DFT results

| crystal | space group | system | theory | work function Φ [eV] |
|---|---|---|---|---|
| InPd2SrSi | P4/nmm | (1 0 0) facet, 4.3 Å film | optB88-vdW | 3.6 |
| CrAgSrTe3 | P21/m | (0 1 0) facet, 8.4 Å film | BEEF-vdW | 4.6 |
| Fe2CeP2 | I4/mmm | (1 0 0) facet, 3.8 Å film | hybrid DFT (HSE06) | 4.7 |
| In3Se2S2 | C2/m | (010) surface, 9.6 Å film | TASK | 4.4 |
| Ga4V2Zr | I4/mmm | (1 0 1) facet, 12.0 Å film | OFR2 | 4.6 |
| AlZn4 | - | (10-11) thin film, about 10 Å thick ({733} on the underlying cubic axes), with Li for the outermost Zn | hybrid DFT (HSE06) | 3.4 |
| Y3CTe | Cmcm | (1 0 0) facet, 7.6 Å film | DFT (PBEsol) | 3.0 |
| GaZn2Ag8 | C2/m | (0 0 1) facet, 12.2 Å film | r2SCAN+SOC | 4.1 |